{"compound": "orthorhombic CoMn2Pd", "space_group": "Pmmm", "method": "DFT-LDA", "remark": "not the ground state", "ρ_calc [g/cm^3]": 9.810, "mean NN distance [Å]": 2.468, "lattice parameter c [Å]": 4.100, "⟨d⟩ from the Pd site to its 14 NNs [Å]": 2.638}
{"compound": "trigonal S3Se3Sn2Zr", "space_group": "P3m1", "method": "PBE+D3(BJ)", "ρ_calc [g/cm^3]": 5.149, "mean NN distance [Å]": 2.636, "lattice parameter a [Å]": 3.731, "lattice parameter c [Å]": 17.70, "⟨d⟩ from the Sn site to its 6 NNs [Å]": 2.650}
{"compound": "tetragonal sulfur diiodide (SI2)", "space_group": "P4_2/mnm", "method": "r²SCAN+D3(BJ)", "ρ_calc [g/cm^3]": 4.160, "mean NN distance [Å]": 2.691, "lattice parameter a [Å]": 7.790, "lattice parameter c [Å]": 3.761, "⟨d⟩ from the S site to its 4 NNs [Å]": 2.691}
{"compound": "rhombohedral In6Se", "space_group": "R-3m", "method": "r²SCAN", "ρ_calc [g/cm^3]": 5.372, "mean NN distance [Å]": 2.681, "lattice parameter a [Å]": 8.907, "lattice parameter c [Å]": 20.73, "⟨d⟩ from the Se site to its 3 NNs [Å]": 2.621}
{"compound": "tetragonal HfO8Sn3", "space_group": "P-4m2", "method": "GGA-PBEsol", "ρ_calc [g/cm^3]": 8.120, "mean NN distance [Å]": 2.037, "lattice parameter a [Å]": 3.561, "lattice parameter c [Å]": 10.69, "⟨d⟩ from the Sn site to its 4 NNs [Å]": 2.041}
{"compound": "Mg2Sn3O8", "space_group": "P63mc", "method": "GGA-PBE", "ρ_calc [g/cm^3]": 5.402, "mean NN distance [Å]": 2.066, "lattice parameter a [Å]": 6.320, "lattice parameter c [Å]": 9.468, "⟨d⟩ from the Sn site to its 6 NNs [Å]": 2.111}
{"compound": "Sc3Al2N5", "space_group": "R-3m", "method": "GGA-PBE", "ρ_calc [g/cm^3]": 4.170, "mean NN distance [Å]": 2.156, "lattice parameter a [Å]": 3.086, "lattice parameter c [Å]": 37.49, "⟨d⟩ from the Al site to its 6 NNs [Å]": 2.112}
{"compound": "orthorhombic HfSe8Ti2Zr", "space_group": "Cmm2", "method": "GGA-PBE", "ρ_calc [g/cm^3]": 5.532, "mean NN distance [Å]": 2.522, "lattice parameter a [Å]": 8.982, "b-axis lattice constant [Å]": 8.985, "lattice parameter c [Å]": 7.419, "⟨d⟩ from the Se site to its 3 NNs [Å]": 2.620}
{"compound": "HfMoTiN3", "space_group": "Imm2", "method": "GGA-PBEsol", "ρ_calc [g/cm^3]": 9.864, "mean NN distance [Å]": 2.134, "lattice parameter a [Å]": 3.044, "b-axis lattice constant [Å]": 4.335, "lattice parameter c [Å]": 9.296, "⟨d⟩ from the Mo site to its 6 NNs [Å]": 2.200}
{"compound": "Pd3AlPb2Br2", "space_group": "Imm2", "method": "rev-vdW-DF2", "ρ_calc [g/cm^3]": 7.851, "mean NN distance [Å]": 2.703, "lattice parameter a [Å]": 3.958, "b-axis lattice constant [Å]": 4.481, "lattice parameter c [Å]": 21.96, "average first-shell bond length around the Br site [Å]": 2.803}
{"compound": "trigonal BrILa", "space_group": "P-3m1", "system": "P-3m1 order with 10% unlike pairs", "method": "PBE+D3(BJ)", "ρ_calc [g/cm^3]": 5.339, "mean NN distance [Å]": 3.106}
{"compound": "TiNbRu2", "space_group": "Fm-3m", "method": "GGA-PBEsol", "ρ_calc [g/cm^3]": 9.614, "mean NN distance [Å]": 2.679, "lattice parameter a [Å]": 6.188, "⟨d⟩ from the Nb site to its 8 NNs [Å]": 2.679}
{"compound": "Ni2Ge", "space_group": "P63/mmc", "measured": "a = 3.95, c = 5.04 Å (NiAs type)", "method": "GGA-PBEsol", "ρ_calc [g/cm^3]": 9.203, "mean NN distance [Å]": 2.365, "lattice parameter a [Å]": 3.975, "lattice parameter c [Å]": 5.011, "average first-shell bond length around the Ni site [Å]": 2.545}
{"compound": "cubic GaSi", "space_group": "F-43m", "method": "DFT-LDA", "ρ_calc [g/cm^3]": 3.846}
{"compound": "tetragonal magnesium oxide (MgO)", "space_group": "P4_2/mnm", "measured": "MgO (periclase, Fm-3m): density = 3.58 g/cm³ (298 K)", "method": "GGA-PBE", "ρ_calc [g/cm^3]": 2.634, "mean NN distance [Å]": 1.969, "lattice parameter a [Å]": 5.558, "lattice parameter c [Å]": 3.290, "⟨d⟩ from the Mg site to its 4 NNs [Å]": 1.992}
{"compound": "monoclinic MoN2Ti3", "space_group": "Pc", "method": "GGA-PBE", "ρ_calc [g/cm^3]": 5.935, "mean NN distance [Å]": 2.057, "lattice parameter a [Å]": 5.229, "b-axis lattice constant [Å]": 5.862, "lattice parameter c [Å]": 5.303, "lattice parameter β (conventional cell) [°]": 112.9}